## Fe5Ir (No. 65)
r2SCAN meta-GGA results
energy of formation: -0.1 eV/atom

## orthorhombic CaTiO3, gap: G0W0
the Bethe-Salpeter equation (on r²SCAN's bands) results
binding energy of the lowest singlet exciton by the Bethe-Salpeter equation: 0.448 eV
height of the first bright exciton above the lowest singlet: 161 meV
separation of the lowest singlet from the first that isn't dark: 161 meV
total oscillator strength of the first bright exciton: 0.44 per nm³
best-polarised oscillator strength of the first bright exciton: 1.3 per nm³
height of the lowest singlet exciton above the lowest triplet: 30.5 meV

## hexagonal GaN, start: r²SCAN
G0W0 from r²SCAN results
least direct gap by G0W0 from r2SCAN: 3.51 eV
excess of the least direct gap over the band gap by G0W0 from r2SCAN: 0.00 eV
measured: band gap = 3.39 eV (300 K)

## NaBS2 (No. 167), (10-11) facet
r2SCAN meta-GGA results
surface energy: 0.2 J/m2

## In5P3S3 (No. 25), neutral sulfur vacancy (V_S), S-rich
r²SCAN+rVV10 results
defect formation energy: 1.4 eV

## Ag4NiIr3(SO4)8 (P-1)
r²SCANh results
density: 5.07 g/cm³
energy above competing phases: 0 meV/atom

## Pb3V2O8 (P21/c)
r2SCAN meta-GGA results
bulk modulus: 49 GPa

## orpiment (As2S3) (No. 14)
r²SCAN+D4 results
energy of formation: -0.2 eV/atom
measured: formation enthalpy = -91.6 kJ/mol (orpiment, 298.15 K)